Simulation summary

rhombohedral Sc₂InAlO₆ (#146), R3-ordered, unlike-pair fraction 54% by LDA → configurational energy relative to the ordered R3 structure containing 46% unlike pairs 7.606 meV atom⁻¹